Simulation summary

clean SrO-terminated (001) surface of tetragonal SrTiO3, etch step *Sr + *OH + HCl(g) → *Sr-Cl + H2O(g) (HCl turning OH into H2O, with its Cl going to Sr; once the site has reacted with 1 HCl), 1.21 nm² slab cell by r2SCAN+rVV10 => equilibrium length of the newly formed Sr-Cl bond in the optimized product structure 2.94 Å